Simulation summary

(101) face of alpha-cristobalite SiO2 carrying 4.9 hydroxyls per square nanometre as single silanols, surface O atom (bonded to Si, and to Ta of the adsorbate; 0.3 Å below the adsorbate-free surface's top heavy atom) beside the adsorbed product of the step O-TaCl4* + BEt3 → O-TaEtCl3* + BEt2Cl (earlier: TaCl5 binds at O-H and loses Cl as HCl), coverage 0.61 per nm²
functional: HSE06 ΔSCF on r2SCAN+rVV10 geometries
remark: its lab check passed, but had no case like this; the product may have lower forms
core-level O 1s binding energy (from the vacuum level of the adsorbate-free surface, calibrated to one measured line): 537.68 eV
core-level O 1s binding-energy shift (relative to the substrate's own line): -0.28 eV